## baddeleyite (ZrO2), point defect W(Zr), charge +1, spin 1/2, about C1 symmetry, nucleus: O with 1 W at 1.91 Å and 2 Zr at 2.18 to 2.21 Å, 1.91 Å from the atom with the most spin
HSE06 hybrid DFT results
isotropic ¹⁷O hyperfine constant A_iso: 3.35 MHz
A_dip(¹⁷O) (A∥ = A_iso + 2A_dip): -6.40 MHz
¹⁷O CQ: 2.75 MHz
asymmetry parameter of the electric-field-gradient (EFG) tensor: 0.80
Voronoi atomic spin population ρ: 0.032 electrons
atomic p spin population ρp (PAW sphere): 0.004 electrons

## α-quartz SiO2 (No. 154), S(O)–B(Si) center, charge +2, spin 1/2, about C1 symmetry, nucleus: O with 2 Si at 1.60 to 1.65 Å, 2.97 Å from the atom with the most spin
DD-PBE0 on HSE06 geometries results
isotropic ¹⁷O hyperfine constant A_iso: -8.98 MHz
A_dip(¹⁷O) (A∥ = A_iso + 2A_dip): -1.82 MHz
¹⁷O CQ: -5.76 MHz
Voronoi atomic spin population ρ: 0.012 electrons

## corundum (Al2O3), Cu(i)–Mg(Al) center, charge +1, spin 1/2, about C1 symmetry, nucleus: O with 4 Al at 1.93 to 2.07 Å and 1 Cu at 1.95 Å, 1.95 Å from the atom with the most spin
PBEsol on HSE06 geometries results
isotropic ¹⁷O hyperfine constant A_iso: -29.1 MHz
A_dip(¹⁷O) (A∥ = A_iso + 2A_dip): -17.7 MHz
¹⁷O CQ: 2.46 MHz
Voronoi atomic spin population ρ: 0.101 electrons

## ferroelectric orthorhombic HfO2, O(i)–Ti(Hf) center, charge +1, spin 1/2, about C1 symmetry, nucleus: O with 3 Hf at 2.06 to 2.14 Å, 2.59 Å from the atom with the most spin
DD-PBE0 on HSE06 geometries results
remark: this charge is never the stable one; the electron may be partly the host's own
isotropic ¹⁷O hyperfine constant A_iso: -5.18 MHz
A_dip(¹⁷O) (A∥ = A_iso + 2A_dip): -3.86 MHz
¹⁷O CQ: 2.27 MHz
Voronoi atomic spin population ρ: 0.021 electrons

## monoclinic Ga2O3, N(O)–Mg(Ga) center, charge +3, spin 1/2, on the O site with 3 Ga at a mean 1.91 Å and the Ga site with 6 O at a mean 2.00 Å, about C1 symmetry, nucleus: O with 1 N at 1.34 Å, 1 Ga at 1.98 Å and 1 Mg at 2.17 Å, 1.34 Å from the atom with the most spin
DD-PBE0 on HSE06 geometries results
isotropic ¹⁷O hyperfine constant A_iso: -22.4 MHz
A_dip(¹⁷O) (A∥ = A_iso + 2A_dip): -27.6 MHz
¹⁷O CQ: -12.6 MHz
Voronoi atomic spin population ρ: 0.146 electrons

## HfZrO4 (hafnium zirconium oxide) (No. 7), N(O)–F(O) center, polar orthorhombic phase, Hf and Zr in alternate (001) planes, charge +1, spin 1/2, on the O site with 1 Hf and 2 Zr at a mean 2.11 Å and the O site with 2 Hf and 1 Zr at a mean 2.11 Å, about C1 symmetry, nucleus: O with 2 Hf at 2.14 to 2.23 Å and 2 Zr at 2.14 to 2.26 Å, 2.79 Å from the atom with the most spin
DD-PBE0 on HSE06 geometries results
remark: this charge is never the stable one
isotropic ¹⁷O hyperfine constant A_iso: -10.3 MHz
A_dip(¹⁷O) (A∥ = A_iso + 2A_dip): -4.26 MHz
¹⁷O CQ: -1.56 MHz
Voronoi atomic spin population ρ: 0.025 electrons

## hexagonal La2O3 (P-3m1), Si on La's site next to Sr on La's site, charge +1, spin 1/2, about C1 symmetry, nucleus: O with 5 La at 2.61 to 2.81 Å and 3 O at 2.80 to 2.98 Å, with the most spin
PBEsol on HSE06 geometries results
remark: a lower, rearranged state exists
isotropic ¹⁷O hyperfine constant A_iso: -23.4 MHz
A_dip(¹⁷O) (A∥ = A_iso + 2A_dip): -86.7 MHz
¹⁷O CQ: -9.93 MHz
Voronoi atomic spin population ρ: 0.612 electrons

## MgO (magnesium oxide) (No. 225), point defect Mn(Mg), charge +1, spin 2, about D4h symmetry, nucleus: O with 5 Mg at 2.08 to 2.10 Å and 1 Mn at 2.16 Å, 2.16 Å from the atom with the most spin, mean of 2 alike
r2SCAN on HSE06 geometries results
remark: in a test radical the isotropic part was over 25% off the all-electron value
isotropic ¹⁷O hyperfine constant A_iso: -16.0 MHz
A_dip(¹⁷O) (A∥ = A_iso + 2A_dip): -2.71 MHz

## tetragonal SrTiO3 (I4/mcm), Ru on Ti's site, charge +2, spin 1, about C1 symmetry, nucleus: O with 1 Ru at 1.91 Å, 1 Ti at 2.09 Å and 3 Sr at 2.75 to 2.79 Å, 1.91 Å from the atom with the most spin
DD-PBE0 on HSE06 geometries results
remark: some of the distortion may be the host's own
isotropic ¹⁷O hyperfine constant A_iso: -4.65 MHz
A_dip(¹⁷O) (A∥ = A_iso + 2A_dip): 7.56 MHz
¹⁷O CQ: -4.87 MHz
Voronoi atomic spin population ρ: 0.182 electrons

## rutile SnO2 (No. 136), point defect Mo(Sn), charge +1, spin 1/2, about D2h symmetry, nucleus: O with 3 Sn at 2.06 Å, 3.61 Å from the atom with the most spin, mean of 4 alike
PBEsol on HSE06 geometries results
isotropic ¹⁷O hyperfine constant A_iso: 0.01 MHz
A_dip(¹⁷O) (A∥ = A_iso + 2A_dip): 0.17 MHz
¹⁷O CQ: 6.59 MHz
Voronoi atomic spin population ρ: 0.001 electrons

## α-quartz GeO2, H(i)–Al(Ge) center, charge +1, spin 1/2, about C1 symmetry, nucleus: O with 1 Al at 1.70 Å and 1 Ge at 1.73 Å, 2.7 Å from the atom with the most spin
HSE06 hybrid DFT results
remark: HSE06, which gave the structure, may spread the hole too far
isotropic ¹⁷O hyperfine constant A_iso: -15.5 MHz
A_dip(¹⁷O) (A∥ = A_iso + 2A_dip): -20.5 MHz
¹⁷O CQ: -5.33 MHz
asymmetry parameter of the electric-field-gradient (EFG) tensor: 0.25
Voronoi atomic spin population ρ: 0.122 electrons
spin-up minus spin-down s occupation in the atom's PAW sphere: 0.003 electrons